DFT results

Zr5As2Te4 (space group R-3m); r2SCAN+rVV10; Im ε_inter at ħω = 0.5 eV: 38; Im ε_inter at ħω = 0.75 eV: 34; Im ε_inter at ħω = 1 eV: 28; Im ε_inter at ħω = 1.25 eV: 28; Im ε_inter at ħω = 1.5 eV: 26; Im ε_inter at ħω = 2 eV: 18
Ca2Pt4Al3 (space group Cmce); r2SCAN meta-GGA; C_abs/V of a small sphere in water (400–700 nm): 23 μm²/μm³; C_abs/V of a small sphere in water (700–1350 nm): 4.7 μm²/μm³
CaNi3(P2O7)2 (space group P21/c); HSE06 hybrid DFT; calculated E_g^dir: 5.59 eV
AgVCl6 (space group R-3); r2SCAN shifted to the HSE06 gap; ordinary index n_o at 589 nm (E ⊥ c): 2.26; refractive index for 589 nm light polarised parallel to the c-axis: 1.75
Pa2Os2In (space group P4/mbm); r2SCAN meta-GGA; number of electrons in occupied 5s states per In atom: 1.0; barycentre of the filled part of the In 5s band referenced to the Fermi energy: -5.90 eV; number of electrons in occupied 5p states per In atom: 1.8; barycentre of the filled part of the In 5p band referenced to the Fermi energy: -2.67 eV
Cs3Sn2I5Cl2 (space group I4/mmm); r2SCAN+rVV10; calculated energy gap: 0.8 eV
CaPdAuBi (space group F-43m); r2SCAN meta-GGA; number of electrons in occupied 4d states per Pd atom: 9.6; barycentre of the filled part of the Pd 4d band referenced to the Fermi energy: -2.54 eV; number of electrons in occupied 5d states per Au atom: 9.8; barycentre of the filled part of the Au 5d band referenced to the Fermi energy: -4.80 eV; number of electrons in occupied 6s states per Bi atom: 1.9; barycentre of the filled part of the Bi 6s band referenced to the Fermi energy: -11.29 eV
sodium aluminum double tungstate (NaAlW2O8) (space group C2/c); r2SCAN meta-GGA; mean Bader charge on sodium atoms: 0.91 e; mean Bader charge on aluminum atoms: 2.62 e; mean Bader charge on tungsten atoms: 3.00 e; mean Bader charge on oxygen atoms: -1.19 e
Sr2PdCuAs4 (space group Amm2); r2SCAN meta-GGA; number of electrons in occupied 4p states per As atom: 3.9; barycentre of the filled part of the As 4p band referenced to the Fermi energy: -3.27 eV
aluminium antimonide (AlSb) (space group P42/mnm); r2SCAN+rVV10 shifted to the HSE06 gap; ordinary index n_o at 589 nm (E ⊥ c): 3.67; refractive index for 589 nm light polarised parallel to the c-axis: 3.43 [experimental value: AlSb (F-43m): refractive index = 3.5 (at the band-gap photon energy), refractive index = 3.18]
Fr2NaAlSb2 (space group Ibam); r2SCAN+rVV10; volume per atom: 37 Å^3/atom
Hf2CrPt (space group P4/mmm); r2SCAN meta-GGA; enthalpy of formation: -0.5 eV/atom
Fe3AgN (space group Pm-3m); r2SCAN meta-GGA; saturation magnetic polarisation J_s: 1.61 T; P(E_F): -79 %
Na3Pr(BO3)2 (space group P21/c); r2SCAN meta-GGA; effective mass of holes at 9° to the a-axis: 2.5 m₀; hole effective mass along b: 29 m₀; hole effective mass m_h* at 9° from the (001) normal: 34 m₀
SrRh2SnSb (space group P4/nmm), 119Sn nuclear gamma resonance (NGR) spectrum; r2SCAN meta-GGA; Sn Mössbauer shift δ (w.r.t. CaSnO3 or SnO2): 1.74 mm/s; ΔE_Q(Sn): 0.54 mm/s; EFG tensor eigenvalue V_zz for Sn: -6.53 ×10²¹ V/m²; asymmetry parameter of the electric field gradient at Sn: 0.00
ScMg3Zr3 (space group P63/m); r2SCAN meta-GGA; C_abs/V of a small sphere in water (400–700 nm): 13 μm²/μm³; C_abs/V of a small sphere in water (700–1350 nm): 4.5 μm²/μm³
La4Ni3Pt (space group Pmm2); r2SCAN meta-GGA; mean Bader charge on lanthanum atoms: 1.24 e; mean Bader charge on nickel atoms: -1.10 e; mean Bader charge on platinum atoms: -1.64 e
Nd4Ni3O8 (space group I4/mmm); r2SCAN+U; average Bader volume of Nd: 15.9 Å³; average Bader volume of Ni: 12.0 Å³; average Bader volume of O: 12.3 Å³
Heusler Ni2ZrIn (space group Fm-3m); r2SCAN meta-GGA; Im ε_inter at ħω = 0.5 eV: 47; Im ε_inter at ħω = 0.75 eV: 48; Im ε_inter at ħω = 1 eV: 21; Im ε_inter at ħω = 1.25 eV: 13; Im ε_inter at ħω = 1.5 eV: 12; Im ε_inter at ħω = 2 eV: 14
C15H12N4 (space group P-1); r2SCAN+rVV10; enthalpy of formation: 0.1 eV/atom
CsCu5S3 (space group Pmma); r2SCAN meta-GGA; electron DOS mass m_de: 1.2 m₀; effective density of states in the conduction band at 300 K: 3.4e+19 cm^-3; energy distance from the lowest conduction band to the next: 0.72 eV; hole effective mass m_h*: 0.68 m₀; hole density-of-states effective mass: 2.4 m₀; effective DOS N_v (T = 300 K): 9.3e+19 cm^-3
Zn2FeTa2O8 (space group C2/c); HSE06 hybrid DFT; calculated energy gap: 3.1 eV
Tl2SrInI6 (space group R3); r2SCAN+rVV10; calculated E_g^dir: 0.42 eV; calculated band-gap energy (incl. SOC): 0.27 eV
Ba2AgAu3Zn4 (space group P-4m2); r2SCAN meta-GGA; Im ε_inter at ħω = 0.5 eV: 61; Im ε_inter at ħω = 0.75 eV: 46; Im ε_inter at ħω = 1 eV: 34; Im ε_inter at ħω = 1.25 eV: 25; Im ε_inter at ħω = 1.5 eV: 23; Im ε_inter at ħω = 2 eV: 14